Calculated properties

## zinc-blende GaAs (space group F-43m), N on As's site next to a vacancy of As, charge +3, atom: N with 4 Ga at 1.97 to 2.12 Å, part of the defect
HSE06 ΔSCF on r2SCAN geometries results
remark: such values missed their lab check; one k-point can split like atoms by about 0.3 eV
core-level N 1s binding-energy shift (relative to N on As's site at charge 0): 0.76 eV

## bare a-Al2O3, one impact of a neutral 50 eV Ar atom, incident along the normal, on a line that passes 0.79 Å from O 0.6 Å below the top and 0.88 Å from Al 1.2 Å below the top, slab at 0 K
r2SCAN molecular dynamics results
remark: not checked against measurements; one trajectory, not a mean; a learned potential made the glass
number of the slab's bonds left broken (between the atoms that remain, after relaxing): 5
number of new bonds in the slab (between the atoms that remain, after relaxing): 7

## initially bare 4H-SiC(11-20), after adsorbing 0.9 HCl per nm², 1.07 nm² cell
HSE06//r2SCAN+rVV10 results
remark: r2SCAN+rVV10 missed its lab check on level shifts
highest occupied level of the slab's upper half (relative to vacuum): -6.02 eV
lowest unoccupied level of the slab's upper half (relative to vacuum): -4.45 eV

## baddeleyite (zirconia), gallium–nitrogen defect pair (Ga_Zr–N_O), charge +1, spin 1/2, on the O site with 3 Zr at a mean 2.09 Å, about C1 symmetry, nucleus: Zr with 7 O at 2.01 to 2.38 Å and 1 N at 2.95 Å, 2.95 Å from the atom with the most spin
DD-PBE0 on HSE06 geometries results
remark: this charge is never the stable one
quadrupole coupling eQVzz/h of ⁹¹Zr: -38.8 MHz
net spin on the atom (in its Voronoi cell): 0.005 electrons

## TaAl3 (space group I4/mmm), D022 structure, under a constant hydrostatic pressure of 8 GPa, in shear on (001) along [010], other stresses relaxed, stress and strain counted from the hydrostatic state
DFT (r2SCAN) results
strain normal to the plane (at 1.4% shear strain): 0.0 %
strain normal to the plane (at 3.5% shear strain): 0.1 %
strain normal to the plane (at 7% shear strain): 0.4 %
strain normal to the plane (at 10.5% shear strain): 1.0 %
strain normal to the plane (at 14% shear strain): 1.7 %
strain normal to the plane (at 17.5% shear strain): 2.6 %

## Si2H6* dissociation to 2 SiH3* on the Si termination of TaSi2(10-12), precovered with 15.7 F per nm², 1.53 nm² cell
rev-vdW-DF2 results
remark: this method missed its lab check on clean surfaces' barriers; the surface itself rearranges; the layer rearranges into a lower form than its reference; it may split as it lands; the layer has a lower arrangement that the search missed; the barrier may be too high, as the path starts above the reactants' lowest state; counts from the reactant's rearranged layer; the top may be too high, as its layer is in a higher form than the reactant's; the search may have missed a lower arrangement of the layer; may include a further rebuilding of the surface; a lower path, on which other bonds change too, may exist
activation barrier from the adsorbed reactant: 1.70 eV

## germanium dioxide (space group P42/mnm, tetragonal), (100) surface, rutile-type structure, 17.7 Å slab, relaxed in the 1×1 cell, cut between atomic planes 0.50 Å apart, with O outermost on both sides, for the outermost O atom
DFT (r2SCAN) results
outward displacement from the bulk site: 0.11 Å
lateral displacement from the bulk site: 0.25 Å
Bader charge: -1.16 e
shortest O-Ge distance: 1.814 Å

## nickel monosilicide (space group Pnma, orthorhombic), randomly distributed Al_Si substitutional defects, 3.1 per 100 lattice sites, or 6% of the Si sites
DFT-PBEsol results
density of states at the Fermi level: 0.25 states/(eV atom)

## a-HfO2 with each replaced O exchanged for 2 F, 2.5 per nm², starting from the bare surface, recoil ejection of HfF from the surface, kick along the outward normal to the group HfF as a whole with ligands that it shared with its neighbours, which has 3 Hf-O, 3 Hf-F and 1 F-Hf bonds to the surface and whose Hf lies 2.83 Å below the highest atom, 1.19 nm² cell at 0 K
r2SCAN+rVV10 on r2SCAN geometries results
remark: not checked against measurements; a learned potential made the glass
frozen-atom removal energy (to take neutral HfF far away with every atom frozen): 21.53 eV

## amorphous In-Zn oxide (In:Zn = 5:1), In atom (with a share of the trapped electrons; neighbours O at 2.19, 2.24, 2.40 and 2.50 Å; nearest metal Zn at 2.62 Å; 1.8 Å from the defect) at an O vacancy with one H 2.8 Å away (charge -1; as H on metal; the missing O was bonded to 2 In and 1 Zn; the metals nearest to the vacant site are In at 1.8 Å, Zn at 1.9 Å, In at 2.5 Å, Zn at 2.7 Å and In at 3.6 Å)
DFT (r2SCAN) results
remark: a learned potential made the glass; it may ionize in a larger cell; metals trap two of the electrons, and in HSE06 such forms are almost never as stable as charge +1
gain of s electrons in the atom's sphere (relative to the same atom without the defect): 0.20

## N-on-O substitutional defect near the amorphous HfO2/amorphous In3GaZn2O8 heterointerface, 6.4 Å into the amorphous In3GaZn2O8 from interface 1, at a site bonded to 1 Ga + 2 In + 1 Zn
TASK results
remark: one site in one model; a metastable level in HSE06; the glass itself may hold the carrier; the same calculation in HSE06 missed its lab check
transition level above valence band of amorphous In3GaZn2O8 (0/-1): 0.81 eV

## Si (space group Fd-3m), interstitial S at the 90° Shockley partial, Burgers vector 1/6⟨112⟩, line along ⟨110⟩, glide plane (111), core structure: glide set, with the single-period reconstruction, one defect per 15.4 Å of line
dielectric-dependent r2SCAN hybrid on r2SCAN geometries results
remark: the same calculation in r2SCAN missed its lab check
binding energy to the dislocation (positive if they attract, charge 0): 1.71 eV

## gaseous AlMe2(SH), name: dimethyl(sulfanyl)aluminium
binary-encounter-Bethe (BEB) theory on G0W0 levels//ωB97X-D3(BJ) results
remark: not checked against measurements
total electron-impact ionization cross section at 70 eV: 14.0 Å²
total electron-impact ionization cross section at 100 eV: 13.1 Å²
total electron-impact ionization cross section at 200 eV: 9.90 Å²
total electron-impact ionization cross section at 500 eV: 5.57 Å²
total electron-impact ionization cross section at 1000 eV: 3.32 Å²

## zinc-blende InAs (space group F-43m), interstitial Zn, charge +2, no free-carrier scattering, 1e20 defects/cm³
HSE06 (partly with r2SCAN force constants) + T-matrix and Boltzmann transport results
remark: the same calculation in r2SCAN missed its lab check on dopants that give free carriers; the defect's scattering is probably a little low
reduction of the lattice thermal conductivity at 300 K: 40 %
added thermal resistivity at 300 K: 24 m K/kW

## tantalum hemicarbide (space group P-3m1, trigonal), osmium substitutional on tantalum, rich limits set by the pure elements or spontaneous vacancies, ignoring other compounds
RPBE on r2SCAN geometries results
remark: not checked against measurements
solution energy (Ta-rich, Os from bulk Os): 1.78 eV
solution energy (C-rich, Os from bulk Os): 0.79 eV

## Sn substituting for Ga, with H added, near the a-HfO2/a-InGaZnO4 interface, 1.2 Å into the amorphous InGaZnO4 from interface 1
DFT (r2SCAN) results
remark: one site in one model; includes a wider rearrangement of the stack; not checked against measurements
binding energy (positive if bound) relative to a free H atom (charge 0 before and after): 3.70 eV

## antipolar orthorhombic Pbca Hf0.5Zr0.5O2 with cation fractions of 6.25% yttrium and 6.25% tantalum, clamped to the polar phase's (001) plane at -2% biaxial strain, in its own lowest orientation, one quasi-random Hf14Zr14Y2Ta2O64 cell
DFT-PBEsol results
remark: not checked against measurements
energy relative to the polar Pca21 film: -42.1 meV per formula unit

## fluorite calcium fluoride, sodium–vacancy defect pair (Na_Ca–V_F), in its lowest form at each charge
hybrid DFT (HSE06) results
remark: the supercell may bias an open shell's anisotropy; not checked against measurements
transition level above the valence band top at a hydrostatic volume change of -1.5% (0/-1): 8.326 eV
transition level above the valence band top at a hydrostatic volume change of +1.5% (0/-1): 8.235 eV
transition level above the valence band top at -2% biaxial strain in the (001) plane in the most favourable orientation (0/-1): 8.314 eV
transition level above the valence band top at +2% biaxial strain in the (001) plane in the most favourable orientation (0/-1): 8.086 eV
transition level above the valence band top at -1% strain under uniaxial stress along [110] in the most favourable orientation (0/-1): 8.288 eV
transition level above the valence band top at +1% strain under uniaxial stress along [110] in the most favourable orientation (0/-1): 8.256 eV

## Ir/1T-TiS2 monolayer with one upper-face S monovacancy (one Ir atom, no substrate), at the transition state for passing through
r2SCAN+rVV10 results
height above the sheet's mid-plane: 0.40 Å
Bader charge of Ir: -0.26 e
Hirshfeld moment of Ir: 0.36 μB
net spin moment: 0.98 μB

## As-site-doped InAs (F-43m) with 5.6×10²⁰ Sn atoms per cm³ (3.12% of that sublattice), periodic array of neutral dopants, at the undoped r2SCAN+rVV10 lattice, no spin-orbit coupling
DFT (r2SCAN) results
remark: not checked against measurements
dopant scattering potential for holes (rms matrix element times cell volume, between states 0.52 Å⁻¹ apart and 0.24 eV from the band edge): 160 eV Å³

## amorphous multicomponent oxide with In, Ga and Zn cations in a mole ratio of 3:1:1, Zn atom (bonded to 3 O; to 4 O without the defect; 1.79 Å from the defect) at an O vacancy (charge 0; the missing O was bonded to 2 In and 2 Zn; nearest metals Zn at 1.6 Å, Zn at 1.8 Å, In at 1.8 Å, In at 2.5 Å and Zn at 3.7 Å)
DFT (r2SCAN) results
remark: not checked against measurements; a learned potential made the glass; with the core hole its sign may differ
initial-state Zn 1s binding-energy shift (relative to its element's mean in the defect-free film): 0.77 eV
initial-state Zn 1s binding-energy shift (relative to the same atom without the defect): 0.91 eV

## wurtzite AlN (space group P63mc), C on N's site next to Li on Al's site, charge 0, spin 1/2, about Cs symmetry, nucleus: Al with 4 N at 1.86 to 2.04 Å, 3.21 Å from the atom with the most spin, mean of 2 alike
DD-PBE0 on HSE06 geometries results
remark: this charge is never the stable one; the isotropic part lacks core polarization
isotropic ²⁷Al hyperfine coupling a: 29.2 MHz
axial ²⁷Al hyperfine coupling b (A∥ = a + 2b): 3.32 MHz

## (10-10) facet of LaCl3, reaction La(CF3COO)3* → La vacancy + La(CF3COO)3(g) at a top La atom (originally bonded to 8 Cl), 1.96 nm² cell
HSE06-D3(BJ)//r2SCAN+rVV10 results
remark: not checked against measurements
desorption energy of the etch product: 5.04 eV

## gaseous HfF4(PH3), name: tetrafluoro(phosphine)hafnium
CCSD(T)//ωB97X-D3(BJ) results
remark: not checked against measurements
vertical ionization energy: 11.81 eV
adiabatic ionization energy (the cation is in loosely held pieces): 9.81 eV
adiabatic electron affinity: 0.18 eV
anion vertical detachment energy: 1.26 eV

## the reaction Ti(CH3)Cl3* + Al* → Ti(CH3)Cl2* + AlCl* on Al-terminated Al3Ti(110)
harmonic transition-state theory on r2SCAN+rVV10//rev-vdW-DF2 results
remark: the same calculation in rev-vdW-DF2 missed its lab check on barriers; may include the slab's own magnetism
log10 of the backward rate constant in s⁻¹ (300 °C, per site at unit coverages): 4.5

## reaction AlCpI* → Al(Cp)* + I* on Al/Cu-terminated θ-CuAl2(101)
RPBE//rev-vdW-DF2 results
remark: this method puts whole depositions too far uphill
reaction energy (each species adsorbed separately): -0.66 eV

## bond-breaking step HCOOH* → HCOO* + hydrogen adatom on ruthenium (0001) with a preadsorbed C2H5 density of 4.9 nm⁻², 1.02 nm² cell
rev-vdW-DF2 results
remark: this method missed its lab check on clean surfaces' barriers; the layer has a lower arrangement that the search missed; the search may have missed a lower arrangement of the layer
activation barrier from the adsorbed reactant: 0.29 eV
reverse activation barrier from the separately adsorbed products: 1.59 eV
energy of the transition state less that on the clean surface, both relative to the gas: 0.12 eV

## RhSi (space group Pnma), Pt migration by the vacancy mechanism, on Si's site, paired with a vacancy of Si, axes b < a < c
DFT (r2SCAN) results
remark: this method missed its lab check; an upper bound
activation energy of diffusion at a fixed vacancy concentration: 0.15 eV

## diamond-cubic Ge (space group Fd-3m), Ga on Ge's site next to S on Ge's site, net spin 1 μB at charge 0 and 0 μB at charge -1
DD-r2SCAN results
remark: it has rearranged away from the named sites; such values missed their lab check
relaxation energy (charge 0, from the geometry of charge -1): 0.56 eV
relaxation energy (charge -1, from the geometry of charge 0): 0.16 eV

## tungsten (space group Im-3m, cubic), pair of O atoms occupying interstitial sites, 108-site supercell
RPBE on rescaled r2SCAN geometries results
remark: not checked against measurements; the interaction reaches far, so further shells and periodic images may matter; only an order of magnitude, with no vibrational entropy
log10 of the equilibrium pairing constant (the pairs' concentration over the product of the lone atoms', all per host atom, in dilute solution at 100 °C): 16.9
log10 of the equilibrium pairing constant (the pairs' concentration over the product of the lone atoms', all per host atom, in dilute solution at 400 °C): 9.3

## hydroxylated (001) face of anatase-phase TiO2 bearing 4.7 terminal OH groups per square nanometer, surface Ti atom (bonded to 6 O; 1.5 Å below the adsorbate-free surface's top heavy atom) beside intact adsorbed trisilylamine, coverage 0.78 per nm²
r2SCAN on r2SCAN+rVV10 geometries results
remark: the real surface's full reconstruction is left out; less sure, as electrons probably drifted into a level that the hole pulls down
Bader charge of Ti (with the core hole, counting its charge): 2.12 e

## O diffusion into the stepped Ir(211) surface, the most weakly bound atom of an adsorbed layer of 15.1 O atoms/nm² (11 per cell), with the others left on the surface, from its most stable site up to 2.15 Å deep to that 2.15 to 4.3 Å deep
rev-vdW-DF2 + harmonic transition-state theory results
remark: not checked against measurements
log10 of the rate constant in s⁻¹ (200 °C): -26.5
log10 of the rate constant in s⁻¹ (300 °C): -19.6
log10 of the rate constant in s⁻¹ (400 °C): -14.7